With r2SCAN+rVV10, we obtain for AmCl6Na3 in R3, No. 146 an Am magnetic moment of 5.73 μ_B.
Calculations on PaSe6Tl2Y2 in C2/m, No. 12 with r2SCAN+rVV10 yield a Pa magnetic moment of 0.96 μ_B.
Calculations on GaNi2Pt8 in C2/m, No. 12 with r2SCAN yield a Ni magnetic moment of 1.05 μ_B.
With r2SCAN, we obtain for Mg14MnY in Amm2, No. 38 a Mn magnetic moment of 4.35 μ_B.
With r2SCAN+U+rVV10, we obtain for Cl2CrO2Sc in Pmm2, No. 25 a Cr magnetic moment of 2.49 μ_B.
Calculations on Ag2Cl6HMn in Pnnm, No. 58 with r2SCAN+U yield an Ag magnetic moment of -0.07 μ_B and a Mn magnetic moment of 3.96 μ_B.
Calculations on F6Fr2HgRb in Fm-3m, No. 225 with r2SCAN yield a Hg magnetic moment of 0.32 μ_B.
Calculations on Fe2Ti3V(PO4)6 in P1 with r2SCAN+U yield a V magnetic moment of -1.51 μ_B.
Calculations on Ni7Pd2Y3 in R-3m, No. 166 with r2SCAN yield a Pd magnetic moment of 0.04 μ_B.
Calculations on CsO8P2Tc in R-3, No. 148 with r2SCAN yield a Tc magnetic moment of 1.19 μ_B.
Calculations on CdF5Pu in C2/c, No. 15 with r2SCAN+U yield a Pu magnetic moment of 4.34 μ_B.
Calculations on iron tetraboride (FeB4) in P63/mmc, No. 194 with r2SCAN yield a Fe magnetic moment of 1.23 μ_B.
Calculations on C24H32N10NiO10 in P-1, No. 2 with r2SCAN+rVV10 yield a Ni magnetic moment of 1.66 μ_B.
Calculations on Ni3Pt3V in P63/m, No. 176 with r2SCAN yield a V magnetic moment of -0.52 μ_B, a Ni magnetic moment of 0.77 μ_B and a Pt magnetic moment of 0.16 μ_B.
Calculations on Co2Ga3Sc in P6/mmm, No. 191 with r2SCAN yield a Sc magnetic moment of 0.14 μ_B.
With r2SCAN+rVV10, we obtain for BaBiCa in P4/nmm, No. 129 a Ba magnetic moment of 0.16 μ_B and a Ca magnetic moment of 0.20 μ_B.
With r2SCAN, we obtain for CoFe3 in P4/mmm, No. 123 a Co magnetic moment of 1.92 μ_B.
Calculations on U3Pd3Sb4 in I-43d with r2SCAN yield a Pd magnetic moment of 0.00 μ_B and a Sb magnetic moment of 0.00 μ_B.
With r2SCAN+rVV10, we obtain for Rb2PaU2S6 in C2/m a Pa magnetic moment of 1.01 μ_B and a U magnetic moment of 2.48 μ_B.
With r2SCAN, we obtain for AlPaVO6 in P312 a Pa magnetic moment of 0.03 μ_B, a V magnetic moment of 0.76 μ_B and an O magnetic moment of 0.01 μ_B.
With r2SCAN+U, we obtain for Ca2YMoO6 in P21/c a Mo magnetic moment of 0.54 μ_B.
Calculations on CuMn2Se6Tl2 in C2/m, No. 12 with r2SCAN yield a Cu magnetic moment of -0.36 μ_B and a Mn magnetic moment of 3.50 μ_B.
Calculations on Cs2AgGdCl6 in Fm-3m with r2SCAN+rVV10 yield a Gd magnetic moment of 6.94 μ_B.
Calculations on GeLa5Sn2 in Pbam, No. 55 with r2SCAN yield a Sn magnetic moment of -0.06 μ_B and a Ge magnetic moment of -0.08 μ_B.